We ran r²SCAN on TaNb6Sb (space group Amm2) and found that its free-carrier plasma energy without interband screening is 3.80 eV, its minimum unscreened plasma energy over polarizations is 3.14 eV, its lowest plasmon excitation energy is 20.86 eV, its quasi-static Q_LSPR (−ε1/ε2) at 633 nm is 0.19, its percentage of solar radiation absorbed by an opaque slab is 37 % and its visible transmittance T_vis at a film thickness of 10 nm is 21 %.
We ran r²SCAN on Sr2Pt4Al3Si (space group P-4m2) and found that its free-carrier plasma energy without interband screening is 4.58 eV, its minimum unscreened plasma energy over polarizations is 2.90 eV, its lowest plasmon excitation energy is 12.38 eV, its quasi-static Q_LSPR (−ε1/ε2) at 633 nm is 0.57, its percentage of solar radiation absorbed by an opaque slab is 33 % and its visible transmittance T_vis at a film thickness of 10 nm is 32 %.
We ran r²SCAN on Ho7Co6Sn23 (space group P-3m1) and found that its free-carrier plasma energy without interband screening is 1.93 eV, its minimum unscreened plasma energy over polarizations is 1.72 eV, its lowest plasmon excitation energy is 14.49 eV, its percentage of solar radiation absorbed by an opaque slab is 40 %, its visible transmittance T_vis at a film thickness of 10 nm is 15 % and its spectral width of the hyperbolic regime is 0.00 eV.
We ran r²SCAN on Mg3Rh4Ga (space group R-3m) and found that its free-carrier plasma energy without interband screening is 6.13 eV, its lowest plasmon excitation energy is 16.77 eV, its quasi-static Q_LSPR (−ε1/ε2) at 633 nm is 0.27, its percentage of solar radiation absorbed by an opaque slab is 35 %, its visible transmittance T_vis at a film thickness of 10 nm is 33 % and its spectral width of the hyperbolic regime is 0.00 eV.
We ran r2SCAN+rVV10 on La4BiTe2S (space group P2/m) and found that its free-carrier plasma energy without interband screening is 2.76 eV, its minimum unscreened plasma energy over polarizations is 2.38 eV, its lowest plasmon excitation energy is 10.95 eV, its percentage of solar radiation absorbed by an opaque slab is 61 %, its visible transmittance T_vis at a film thickness of 10 nm is 59 % and its spectral width of the hyperbolic regime is 0.00 eV.
We ran r²SCAN on Hf2TiCu4Si4 (space group Immm) and found that its free-carrier plasma energy without interband screening is 3.47 eV, its minimum unscreened plasma energy over polarizations is 3.12 eV, its lowest plasmon excitation energy is 17.88 eV, its percentage of solar radiation absorbed by an opaque slab is 48 %, its visible transmittance T_vis at a film thickness of 10 nm is 21 % and its spectral width of the hyperbolic regime is 0.00 eV.
We ran r²SCAN on NiRhAl2 (space group P4/mmm) and found that its free-carrier plasma energy without interband screening is 6.07 eV, its minimum unscreened plasma energy over polarizations is 4.71 eV, its lowest plasmon excitation energy is 20.07 eV, its quasi-static Q_LSPR (−ε1/ε2) at 633 nm is 0.33, its percentage of solar radiation absorbed by an opaque slab is 40 % and its visible transmittance T_vis at a film thickness of 10 nm is 45 %.
When RuRh5 (space group P4/mmm) is calculated with r²SCAN, the free-carrier plasma energy without interband screening is 8.37 eV, the minimum unscreened plasma energy over polarizations is 7.28 eV, the lowest plasmon excitation energy is 9.31 eV, the quasi-static Q_LSPR (−ε1/ε2) at 633 nm is 1.1, the percentage of solar radiation absorbed by an opaque slab is 17 % and the visible transmittance T_vis at a film thickness of 10 nm is 9 %.
We ran r²SCAN on LaAg2Al4 (space group Cmmm) and found that its free-carrier plasma energy without interband screening is 5.45 eV, its minimum unscreened plasma energy over polarizations is 3.33 eV, its lowest plasmon excitation energy is 12.63 eV, its quasi-static Q_LSPR (−ε1/ε2) at 633 nm is 0.49, its percentage of solar radiation absorbed by an opaque slab is 29 % and its visible transmittance T_vis at a film thickness of 10 nm is 21 %.
We ran r²SCAN on Au6InSn (space group I4/mmm) and found that its free-carrier plasma energy without interband screening is 7.07 eV, its minimum unscreened plasma energy over polarizations is 6.88 eV, its lowest plasmon excitation energy is 9.98 eV, its quasi-static Q_LSPR (−ε1/ε2) at 633 nm is 1.1, its percentage of solar radiation absorbed by an opaque slab is 26 % and its visible transmittance T_vis at a film thickness of 10 nm is 27 %.
When tetragonal Mn3Ge (space group I4/mmm) is calculated with r²SCAN, the free-carrier plasma energy without interband screening is 3.79 eV, the minimum unscreened plasma energy over polarizations is 3.70 eV, the lowest plasmon excitation energy is 18.15 eV, the percentage of solar radiation absorbed by an opaque slab is 47 %, the visible transmittance T_vis at a film thickness of 10 nm is 21 % and the spectral width of the hyperbolic regime is 0.00 eV.
When Mg6PdGa2 (space group P-62m) is calculated with r²SCAN, the free-carrier plasma energy without interband screening is 5.33 eV, the minimum unscreened plasma energy over polarizations is 5.07 eV, the lowest plasmon excitation energy is 12.21 eV, the quasi-static Q_LSPR (−ε1/ε2) at 633 nm is 1.0, the percentage of solar radiation absorbed by an opaque slab is 24 % and the visible transmittance T_vis at a film thickness of 10 nm is 17 %.